Simulation summary

Compound, Space group, System, Theory, Result, measured
Cs2SiS3, C2/m, -0.75% uniaxial strain along [010], r²SCAN, lattice constant a 13.81 Å; lattice constant b 7.157 Å; lattice constant c 10.02 Å; density 3.213 g/cm³; mean distance to the nearest neighbour 2.573 Å; shortest distance from Cs to its first shell of neighbours 3.480 Å, -
Ti10PbSi, C2/m, -, r²SCAN, lattice constant a 8.039 Å; lattice constant b 7.848 Å; lattice constant c 6.837 Å; density 5.752 g/cm³; mean distance to the nearest neighbour 2.768 Å; β of the conventional cell 107.1 °, -
RhTeS2, C2/m, +2.4% equibiaxial strain in (001), r²SCAN, lattice constant a 6.340 Å; lattice constant b 3.652 Å; lattice constant c 7.859 Å; density 5.572 g/cm³; mean distance to the nearest neighbour 2.462 Å; shortest distance from Rh to its first shell of neighbours 2.398 Å, -
aluminum orthoniobate (AlNbO4), Cmmm, +2% equibiaxial strain in (100), HSE, lattice constant a 6.332 Å; lattice constant b 6.620 Å; lattice constant c 3.036 Å; density 4.799 g/cm³; mean distance to the nearest neighbour 1.963 Å; shortest distance from Al to its first shell of neighbours 1.941 Å, -
B1 indium mononitride, -, uniaxial strain ε = +1% along [111], HSE, lattice constant a 4.648 Å; density 8.523 g/cm³; mean distance to the nearest neighbour 2.324 Å; shortest distance from N to its first shell of neighbours 2.324 Å; longest distance from N to its first shell of neighbours 2.324 Å; mean transverse strain -0.201 %, unstrained InN (P63mc): density = 6.81 g/cm³ (298 K)
TaNb3Mo4, Pmmm, -, r²SCAN, lattice constant a 3.218 Å; lattice constant b 4.551 Å; lattice constant c 9.101 Å; density 10.51 g/cm³; mean distance to the nearest neighbour 2.783 Å; shortest distance from Mo to its first shell of neighbours 2.780 Å, -
In2BP3, I-4m2, -2.4% equibiaxial strain in (001), GGA-PBEsol, lattice constant a 3.656 Å; lattice constant c 17.48 Å; density 4.737 g/cm³; mean distance to the nearest neighbour 2.280 Å; shortest distance from B to its first shell of neighbours 2.098 Å; longest distance from B to its first shell of neighbours 2.098 Å, -
Ba3SiO, Imma, 1.5 GPa, r²SCAN, lattice constant a 7.477 Å; lattice constant b 10.63 Å; lattice constant c 7.505 Å; density 5.078 g/cm³; mean distance to the nearest neighbour 2.802 Å; shortest distance from O to its first shell of neighbours 2.684 Å, -
NbWMo4, Cmmm, -, r²SCAN, lattice constant a 4.492 Å; lattice constant b 9.538 Å; lattice constant c 4.485 Å; density 11.42 g/cm³; mean distance to the nearest neighbour 2.740 Å, -
ordered Ba0.5Sr0.5CaOTe, P3m1, -, r²SCAN, lattice constant a 4.439 Å; lattice constant c 13.89 Å; density 4.150 g/cm³; mean distance to the nearest neighbour 2.483 Å; shortest distance from Te to its first shell of neighbours 2.995 Å; longest distance from Te to its first shell of neighbours 2.996 Å, -
rubidium tellurate (Rb2TeO4), I4/mmm, -, r²SCAN, lattice constant a 4.008 Å; lattice constant c 14.07 Å; density 5.328 g/cm³; mean distance to the nearest neighbour 2.184 Å, -
Rb2TiCl4Br2, I4/mmm, -, HSE, lattice constant a 7.317 Å; lattice constant c 10.42 Å; density 3.099 g/cm³; mean distance to the nearest neighbour 2.670 Å; shortest distance from Cl to its first shell of neighbours 2.332 Å; longest distance from Cl to its first shell of neighbours 2.332 Å, -